First-principles data

DFT (PBEsol) gives Mn2SbAs [P-3m1] (2 + 2 superlattice) a formation enthalpy of -0.08 eV/atom.

PBE+D3(BJ) gives HfZrSeTe3 [P3m1] (1 + 1 superlattice) a formation enthalpy of -0.97 eV/atom.

MACE-MPA-0 (machine-learned potential) predicts that cubic antiperovskite Li3OCl has a formation enthalpy of -1.90 eV/atom.

DFT (PBEsol) predicts that HfTiNbN3 [P3m1] has a formation enthalpy of -1.70 eV/atom.

DFT (PBE) predicts that Ga6P5As [Cm] (remark: doubtful: it includes the strain energy of another functional's geometry) has a formation enthalpy of -0.38 eV/atom.

r2SCAN meta-GGA predicts that NbMoS4 [Cm] (remark: doubtful: it includes the strain energy of another functional's geometry) has a formation enthalpy of -1.06 eV/atom.

DFT (PBE) predicts that LaLuTa2O8 [P-1] (2 + 2 superlattice) has a formation enthalpy of -3.26 eV/atom.

PW91 gives SiMoN2 [P63/mmc] (remark: doubtful: it includes the strain energy of another functional's geometry) a formation enthalpy of -0.18 eV/atom.